r2SCAN+rVV10 run on non-crystalline HfAl2O5, reaction Al-O + HCl → Al-Cl + H-O of one molecule with one Al-O bond, at one 1.99 Å bond picked for a low transition state, with the attacked Al bonded to 5 O, and the leaving O to 2 Al and 1 Hf at angles of 86° and 130° to the bond, in the product (remark: a learned potential made the glass; other bonds change too; the molecule falls apart with no barrier) finished: Bader atomic charge Q of the attacked aluminum centre = 2.49 e, Bader charge of the leaving oxygen = -1.40 e, Bader effective charge of the Cl atom originating from the molecule = -0.77 e, QTAIM charge of the transferred H atom = 0.65 e
r2SCAN+rVV10 run on non-crystalline MgAl2O4, reaction Al-O + HF → Al-F + H-O of one molecule with one Al-O bond, at one 1.76 Å bond picked for a low transition state, with the attacked Al bonded to 4 O, and the leaving O to 2 Al and 1 Mg at angles of 109° and 151° to the bond, before the molecule comes (remark: a learned potential made the glass) finished: Bader atomic charge Q of the attacked aluminum centre = 2.48 e, Bader charge of the leaving oxygen = -1.66 e